Calculated properties

optB88-vdW//rev-vdW-DF2 run on surface reaction CHCHCHC_ads → CHCHC_ads + CH_ads on Ru(0001) with an O precoverage of 11.8 × 10¹⁴ atoms/cm², surface cell area 1.02 nm² (remark: the same calculation in rev-vdW-DF2 missed its lab check on clean surfaces' barriers) finished: E_TS − E_IS, with the adsorbed reactant as initial state = 1.07 eV, difference in gas-referenced transition-state energy between the covered and clean surfaces (covered − clean) = 2.57 eV